zinc blende ZnS (F-43m), interstitial C atom, chemical potentials referenced to the elemental phases; rev-vdW-DF2 with HSE06 band edges (remark: a lower state may be missing; not checked against measurements); formation energy with Fermi level in mid gap 5.46 eV; most stable charge with Fermi level in mid gap 0.00 e
amorphous 4:1:1 indium-gallium-zinc oxide, H atom (of a hydroxyl; nearest O at 0.976 and 1.97 Å; its O has In at 2.09 Å (which has 6 O), In at 2.19 Å (5 O)) at interstitial H (charge +1; as a hydroxyl; nearest metals Zn at 2.5 Å, In at 2.6 Å, In at 2.6 Å, In at 3.3 Å and Zn at 3.4 Å); LAK on r2SCAN geometries (remark: such values missed their lab check, which had only other elements; a learned potential made the glass); quadrupole coupling C_Q of ²H 0.260 MHz; field-gradient asymmetry η 0.07
Co at the Σ5 (310)[001] symmetric tilt grain boundary in fcc Ir, substitutional at Ir site, 4.28 solute atoms/nm²; LDA + Landauer transport (remark: the same calculation in r2SCAN missed its lab check on pure metals' clean boundaries; the solute hardly binds there; the solute's site lies off the boundary plane; the functionals differ widely on the added resistance; what a magnetic solute adds depends strongly on the functional; may not be converged); specific resistance added to the clean boundary's -0.073 fΩ m²; specific resistance 0.704 fΩ m²; mean electron reflection probability 59.2 %; Landauer conductance per area 0.8410 ×10¹⁵ S/m²
bare, unpassivated (100) MgO, surface O atom (bonded to 4 Mg, and to N of the adsorbate; 0.6 Å above the adsorbate-free surface's top heavy atom) beside reacted NF3 (split into FN (on Mg and O) and 2 × F (on Mg)), surface coverage 0.71 nm⁻²; r2SCAN on r2SCAN+rVV10 geometries (remark: other products may be lower; less sure, as electrons probably drifted into a level that the hole pulls down); Bader charge of O (with the core hole, counting its charge) -0.59 e
low-density a-InGaZnO4 model with ρ = 5.53 g·cm⁻³, O atom (neighbours Ga at 1.85 Å (which has 4 O), Ga at 1.87 Å (4 O), In at 2.21 Å (5 O); 2.94 Å from the defect) at an O vacancy (charge 0; the missing O was bonded to 2 In and 1 Ga; nearest metals Ga at 1.8 Å, In at 1.8 Å, In at 2.7 Å, Ga at 2.9 Å and Zn at 3.3 Å), 1 eV line broadening, absolute energy scale set by the measured peak of ZnO; LAK with a full core hole on r2SCAN geometries (remark: not checked against measurements; a learned potential made the glass); peak cross-section of the O K-edge absorption (1st of 4 peaks) 1.18 Mb; peak cross-section of the O K-edge absorption (2nd of 4 peaks) 0.68 Mb; peak cross-section of the O K-edge absorption (3rd of 4 peaks) 0.52 Mb; peak cross-section of the O K-edge absorption (4th of 4 peaks) 0.45 Mb
a Ge dangling bond (backed by two Si and one Ge) near the interface of SiO2 on relaxed Si0.75Ge0.25(001), 0.9 Å into the Si0.75Ge0.25 from interface 1, total charge 0, reaction: Ge• + HCl → Ge-Cl + H; r2SCAN+rVV10 (remark: one path at one site in one model; the released atom ends up bonded, not free; an end point may not be fully relaxed; the climb out of an intermediate well exceeds this barrier; more than one step, with one saddle converged; the path dips below its start; not checked against measurements); forward barrier 0.22 eV
a shorted capacitor of polar (Pca21) Hf0.5Zr0.5O2 (001) between Ti-ended TiN(111) electrodes, 8 cation planes thick, ordered alloy, rock-salt TiN strained to fit the film, abrupt single-domain model, polarization counted from cubic fluorite, with Sc in place of all the outermost cations and 1/2 O removed for each outermost cation at its top interface, at the bottom electrode; LDA on r2SCAN+rVV10 geometries (remark: the same calculation in r2SCAN+rVV10 missed its lab check; a band edge may be pinned at the Fermi level; electrons in the film probably pin an interface's barrier; includes any change in the interface's bonding); change in the electron barrier on polarization switching (pointing away from the electrode minus toward it) 0.40 eV
α-tellurium dioxide, Ir-for-Te substitution; HSE06 hybrid DFT; distance from the Ir atom to its nearest neighbour, O (charge +2) 1.76 Å; displacement of the Ir atom from the lattice site (charge +2) 0.34 Å; distance from the Ir atom to its nearest neighbour, O (charge +1) 1.76 Å; displacement of the Ir atom from the lattice site (charge +1) 0.34 Å; distance from the Ir atom to its nearest neighbour, O (charge 0) 1.82 Å; displacement of the Ir atom from the lattice site (charge 0) 0.26 Å
(0001)-oriented β-Si3N4 with 6.0 NH2 and 6.0 NH surface species per nm², band of the bend of NH bonded to Hf and N (mixed with the twist of NH2 bonded to Hf and N; one mode per cell) at the reacting site after the step N-HfCl3* + N2H4 → N-HfCl2(NHNH2)* + HCl (earlier: HfCl4 binds at N-H and loses Cl as HCl), lateral cell size 1.5 nm²; DFT (PBEsol) (remark: not checked against measurements; the product may have lower forms; rough, from few k-points); infrared intensity (per cell, summed over both in-plane directions) 5.2 km/mol
saddle point for the gas-phase SiH(OCH3)3 + AlH3 → SiH2(OCH3)2 + AlH2(CH3O) ligand-exchange reaction, on the singlet potential energy surface; ωB97X-D3(BJ); Al-O distance (forming bond) 1.74 Å; Al-O Mayer bond order (forming bond) 0.88
ZnO (P63mc), Cd on Zn's site at the threading edge (a-type) dislocation, Burgers vector 1/3⟨11-20⟩, line along [0001], glide plane (1-100), core structure: 8 ring, one defect per 10.4 Å of line; HSE06 on r2SCAN geometries (remark: not checked against measurements); most stable charge state (at the core, Fermi level at mid-gap) 0.00 e; most stable charge state (in the bulk, Fermi level at mid-gap) 0.00 e
nitrided SiO2 on the polar faces of 4H-SiC, Si atom (bonded to 2 O at 1.62 to 1.63 Å and 2 N at 1.67 to 1.92 Å; 2.5 Å from the defect's centre; 1.7 Å into the amorphous SiO2 from the interface at the Si face (0001) of 4H-SiC) at an O vacancy (charge +2; 3.9 Å into the amorphous SiO2 from the interface at the Si face (0001) of 4H-SiC) in a stack; PBEsol ΔSCF on HSE06 geometries (remark: atoms' shifts narrowly missed their lab check; one small model of the interface; the frozen core made Si's shifts 12% too large in test molecules; not converged with the cell's size); core-level Si 2p binding-energy shift (relative to the same atom without the defect) 1.15 eV; initial-state part of the Si 2p shift (relative to the same atom without the defect) 1.47 eV
one B atom on free-standing monolayer 1H-WS2 with one S vacancy in the upper face; rev-vdW-DF2 on r2SCAN+rVV10 geometries (remark: r2SCAN+rVV10 missed the one such barrier measured; bonds of the sheet break open; partly strain, at r2SCAN+rVV10's lattice constant); energy relative to the free atom (at the transition state for passing through) -2.16 eV; energy relative to an adatom on the pristine sheet (at the transition state for passing through) -0.12 eV
Ge(111), with one H on each top Ge atom, etch step (*Ge)SiH2F + HF(g) → *GeH + SiH2F2(g) (HF breaking the last Si-Ge back bond), 1.25 nm² cell; r2SCAN+rVV10; change in the cell's outward dipole (at the transition state, from the surface before the step) -0.05 e Å; Hirshfeld charge of the reacting Ge atom (at the transition state) 0.02 e; Hirshfeld charge of the reacting Si atom (at the transition state) 0.37 e; Hirshfeld charge of the reacting F atom (at the transition state) -0.17 e; Hirshfeld charge of the reacting H atom (at the transition state) 0.03 e; change in the cell's outward dipole (after the step, with any gaseous product gone, from the surface before the step) 0.07 e Å
diamond (carbon), defect pair of a substitutional O dopant and a substitutional S dopant, charge +2, atom: O with 3 C at 1.52 Å, part of the defect; r2SCAN ΔSCF (remark: such values missed their lab check; one k-point can split like atoms by about 0.3 eV); core-level O 1s binding-energy shift (relative to interstitial O at charge 0) 3.60 eV; initial-state part of the O 1s shift (relative to interstitial O at charge 0) 4.89 eV; final-state (screening) part of the O 1s shift (relative to interstitial O at charge 0) -1.29 eV
aminated (001)-oriented monoclinic HfO2 with surface densities of 3.8 nm⁻² for bridging NH2 and 3.8 nm⁻² for bridging OH, F atom (bonded to N of the surface) of reacted F2 (split into F (on N) and F (on Hf)), surface coverage 0.95 nm⁻²; r2SCAN ΔSCF on r2SCAN+rVV10 geometries (remark: its lab check passed, but had no case like this; the surface is metastable, as it has a lower form; other products may be lower; less sure, as electrons probably drifted into a level that the hole pulls down); core-level F 1s binding energy (from the vacuum level of the adsorbate-free surface, calibrated to one measured line) 691.42 eV
amorphous In-Ga oxide (In:Ga = 1:2), Ga atom (bonded to 5 O; 3.52 Å from the defect) at interstitial H (charge -1; as H on metal; nearest metals Ga at 1.7 Å, In at 1.9 Å, Ga at 3.1 Å, Ga at 3.2 Å and In at 3.2 Å); LAK on r2SCAN geometries (remark: such values missed their lab check; a learned potential made the glass; usually not the lowest form at this charge; includes a lasting rearrangement of the glass); quadrupole coupling C_Q of ⁷¹Ga -15.8 MHz
rutile GeO2 (P42/mnm), Ag on Ge's site, charge 0, spin 1/2, about D2h symmetry, nucleus: Ge with 6 O at 1.86 to 1.92 Å, 2.92 Å from the atom with the most spin, mean of 2 alike; PBEsol on HSE06 geometries (remark: the isotropic part lacks core polarization); isotropic ⁷³Ge hyperfine coupling a 1.81 MHz; axial ⁷³Ge hyperfine coupling b (A∥ = a + 2b) -0.06 MHz
amorphous In-Zn-O with In:Zn = 1:1, O atom (bonded to 2 In and 2 Zn; 3.62 Å from the defect) at interstitial H (charge -1; as a hydroxyl; nearest metals Zn at 2.3 Å, Zn at 2.5 Å, In at 2.8 Å, Zn at 3.3 Å and In at 3.3 Å); HSE06 on r2SCAN geometries (remark: such values missed their lab check; a learned potential made the glass; it may ionize in a larger cell; metals trap two of the electrons, and in HSE06 such forms are almost never as stable as charge +1); quadrupole coupling C_Q of ¹⁷O -2.32 MHz
4H-silicon carbide, defect pair of a Be-for-Si substitution and a F-for-C substitution, 4H polytype, charge +1, on the C site with 4 Si at 1.89 Å and the Si site with 4 C at 1.89 to 1.90 Å, atom: F with 2 Si at 1.91 to 1.92 Å, part of the defect; HSE06 ΔSCF on r2SCAN geometries (remark: such values missed their lab check, which had only other elements); core-level F 1s binding-energy shift (relative to F on C's site at charge +1) 0.28 eV
an N vacancy with added F near the interface of pseudomorphic Al0.25Ga0.75N on GaN(0001), 1.6 Å into the Al0.25Ga0.75N from interface 2, the N face, (000-1), of GaN against Al0.25Ga0.75N; HSE06 hybrid DFT (remark: one site in one model; not checked against measurements); passivation reaction energy (negative if exothermic) exchanging atoms with F2 molecules (Fermi level at mid-gap of GaN) -4.61 eV; passivation reaction energy (negative if exothermic) from HF, releasing 1/2 H2 (Fermi level at mid-gap of GaN) -1.70 eV
H3PO4-assisted hydrolysis of the Si–Ge bond in the SiGe cluster model Si(GeH3)3-GeH3 in aqueous solution, direct reaction in 1 M etchant without forming an adduct, 3 extra explicit solvent waters; r2SCAN-D4/SMD//B3LYP-D4 (remark: this method missed its lab check; no saddle was found, so a constrained structure stands in for it); Gibbs energy of the first transition state relative to the separated reactants (Si-O forms, Si-Ge breaks and H transfer, 25 °C) 144.2 kJ/mol
amorphous In-Zn-O with In:Zn = 1:3, O atom (bonded to 2 In and 2 Zn; 2.63 Å from the defect) at an O vacancy (charge 0; the missing O was bonded to 1 In and 3 Zn; nearest metals Zn at 1.5 Å, Zn at 1.5 Å, In at 2.1 Å, Zn at 2.5 Å and Zn at 3.0 Å); r2SCAN meta-GGA (remark: not checked against measurements; a learned potential made the glass; it may ionize in a larger cell; with the core hole its sign may differ); initial-state O 1s binding-energy shift (relative to its element's mean in the defect-free film) -0.01 eV; initial-state O 1s binding-energy shift (relative to the same atom without the defect) 0.15 eV
α-cristobalite SiO2(101) surface with 4.9 single silanol groups/nm², reaction O-GeF3* + H2O → O-GeF2(OH)* + HF (co-reactant's ligand exchange; following O-H* + GeF4 → O-GeF3* + HF; the grafted Ge is bonded to one O of the surface), periodic cell with a 1.63 nm² cross section; r2SCAN+rVV10; highest occupied level of the slab (after the step, with any gaseous product gone, relative to vacuum) -8.26 eV; lowest unoccupied level of the slab (after the step, with any gaseous product gone, relative to vacuum) -2.18 eV; change in the cell's outward dipole (after the step, with any gaseous product gone, from the surface before the step) -0.05 e Å
reaction Rh(EtCp)(cod)* → Rh(cyclo[C(CHCH3)CHCHCHCH])(cod)* + H* on Rh(100), cod: 1,5-cyclooctadiene; harmonic transition-state theory on rev-vdW-DF2 (remark: this method missed its lab check on barriers; an adsorbed state has a lower form, perhaps behind a barrier); log10 of the forward rate constant in s⁻¹ (200 °C) 11.4; log10 of the forward rate constant in s⁻¹ (300 °C) 11.6; log10 of the forward rate constant in s⁻¹ (400 °C) 11.8
(0001) facet of LaF3, ligand transfer F* + BCl3 → Cl* + BFCl2, which hands Cl to a top La atom (originally bonded to 9 F; already with 2 Cl in place of as many F), lateral cell area of 1.33 nm²; ωB97M-V//r2SCAN+rVV10 (remark: not checked against measurements; other bonds change too); adsorption energy before reaction (negative if bound) -1.32 eV; reaction energy (from the separated reactants to the separated products) -0.79 eV; reaction energy (from the separated reactants to the adsorbed products, before desorption) -1.24 eV; desorption energy of the gaseous product 0.44 eV
unsupported (111) nanosheet comprising 6 cationic layers of orthorhombic Pca21-ZrO2, polar axis c, with 1 × (OH⁻ added on the positive face and H⁺ added on the negative face), doped with 1 Ti for Zr per 46 Å² cell, dopants in the outermost cation layer at the polarization's positive face; PBEsol on r2SCAN+rVV10 geometries (remark: not checked against measurements); solution energy (taking up rutile TiO2 and giving off monoclinic ZrO2) 0.063 eV per Ti
amorphous In-Ga-Zn oxide (In:Ga:Zn = 1:1:4), O atom (bonded to 1 In, 1 Ga and 1 Zn; 2.65 Å from the defect) at interstitial H (charge +1; as a hydroxyl; nearest metals Zn at 2.3 Å, Ga at 2.6 Å, Ga at 2.7 Å, In at 2.9 Å and Zn at 2.9 Å); HSE06 on r2SCAN geometries (remark: such values missed their lab check; a learned potential made the glass); quadrupole coupling C_Q of ¹⁷O 4.83 MHz
amorphous In-Ga-O with In:Ga = 1:1, Ga atom (bonded to 5 O; 3.05 Å from the defect) at an O vacancy holding two H (charge +2; as one H on metal and a hydroxyl; the missing O was bonded to 3 Ga; nearest metals Ga at 1.9 Å, Ga at 2.0 Å, Ga at 2.4 Å, In at 3.3 Å and Ga at 3.3 Å); LAK on r2SCAN geometries (remark: such values missed their lab check; a learned potential made the glass); quadrupole coupling C_Q of ⁷¹Ga 18.4 MHz
an O vacancy in amorphous Sn-Zn oxide (Sn:Zn = 1:2), mean over sites; HSE06 (relaxed in HSE06) (remark: a learned potential made the glass; not checked against measurements; the RPA puts such levels lower in energy; some of its traps are shallow in r2SCAN, and may ionise in a larger cell); transition level below conduction band (+2/0) 0.05 eV; transition level below conduction band (+2/0, after any downhill hop at each charge) -0.04 eV; transition level below conduction band (+2/0, with both charges kept at one site) 0.22 eV
GaF3(01-12) at its fivefold site, ligand transfer F* + AlCl3 → Cl* + AlFCl2, which hands Cl to a top Ga atom (originally bonded to 5 F), lateral cell area of 2.01 nm²; RPBE//r2SCAN+rVV10 (remark: not checked against measurements); energy of the most strongly bound state found (relative to the separated reactants) -1.70 eV
amorphous In-Zn-O with In:Zn = 1:5, O atom (bonded to 1 In and 3 Zn; 2.98 Å from the defect) at an O vacancy holding two H (charge +2; as one H on metal and a hydroxyl; the missing O was bonded to 2 In and 2 Zn; nearest metals Zn at 1.9 Å, Zn at 1.9 Å, In at 2.6 Å, In at 2.9 Å and Zn at 3.3 Å); HSE06 on r2SCAN geometries (remark: such values missed their lab check; a learned potential made the glass); quadrupole coupling C_Q of ¹⁷O -3.91 MHz